Formula & Symmetry & Case & Method & Remark & Result \\
\hline
Al & Fm-3m & cleavage along a (111) plane doped with Mg at Al sites, Mg coverage 3.63 atoms nm⁻² or 1 per 4 primitive 1×1 cells, no net cell charge, cleavage through a 2.30 Å interlayer gap & r2SCAN & - & decohesion energy without relaxation at a separation of 0.25 Å beyond the equilibrium interplanar spacing 0.147 J/m²; decohesion energy without relaxation at a separation of 0.45 Å beyond the equilibrium interplanar spacing 0.378 J/m²; decohesion energy without relaxation at a separation of 0.49 Å beyond the equilibrium interplanar spacing 0.428 J/m²; decohesion energy without relaxation at a separation of 0.65 Å beyond the equilibrium interplanar spacing 0.624 J/m²; decohesion energy without relaxation at a separation of 0.9 Å beyond the equilibrium interplanar spacing 0.893 J/m²; decohesion energy without relaxation at a separation of 1.4 Å beyond the equilibrium interplanar spacing 1.270 J/m² \\
dissociative electron ionisation of isolated OCH$_{2}$CF$_{3}$ to CF$_{3}$CH$_{2}$⁺ + O + 2e⁻ (cation rearranged) & - & parent molecule: 2,2,2-trifluoroethoxyl radical & B2GP-PLYP-D3(BJ)//ωB97X-D3(BJ) & not checked against measurements & thermodynamic threshold energy at 0 K 12.74 eV \\
reaction Ru(acac)3* → Ru(CH3C(O)CHC(CH2)O)(acac)2* + H* on Ru(0001) precovered with 5.0 H per nm² & - & 1.59 nm² cell, acac: acetylacetonate & harmonic transition-state theory on RPBE//rev-vdW-DF2 & the search may have missed a lower arrangement of the layer; may be too fast, as any rise to the separated fragments isn't counted; the reactant is unbound in this method, so this means little & log10 of the rate constant of the forward reaction in s⁻¹ at 200 °C 10.9; log10 of the rate constant of the forward reaction in s⁻¹ at 300 °C 11.1; log10 of the rate constant of the forward reaction in s⁻¹ at 400 °C 11.3 \\
SiO$_{2}$/Si(111) stack (structure 2) & - & Si atom (bonded to 4 Si at 2.35 to 2.37 Å; 1.7 Å into the Si from the interface) in a stack & r2SCAN ΔSCF on HSE06 geometries & atoms' shifts narrowly missed their lab check; one small model of the interface; the frozen core made Si's shifts 12% too large in test molecules & Si 2p XPS peak shift towards higher binding energy from the average position inside the elemental silicon -0.17 eV \\